First-principles data

Task: estimate the one-shot HSE06 on r2SCAN+rVV10 orbitals and geometries result for a free-standing HfO2 slab (parent phase: tetragonal P42/nmc, orientation: (001), cation layers: 6) (hkl in the 3.6 × 3.6 × 5.2 Å cell setting, O → 2 F substitution at a coverage of 2 per 25 Å² on each surface) (remark: not checked against measurements; the bare film is only metastable; it may have no barrier to the lower form; only metastable).
Answer: surface reaction energy for HF on the bare film, per O swapped for 2 F with H2O eliminated (negative if downhill) -1.681 eV and ionisation energy change ΔIE from the bare film (bulk band-edge reference, two-face average) 0.41 eV

Q: What does r2SCAN on r2SCAN+rVV10 geometries give for a slab model of the monoclinic ZrO2 (001) surface (P21/c, free-standing, 2 cation layers) (each surface carrying 2 added H2O per 27 Å²) (remark: the same calculation in r2SCAN+rVV10 missed its lab check; the bare film is only metastable)?
A: The E_ads per H2O on the clean slab (negative if exothermic) is -1.592 eV.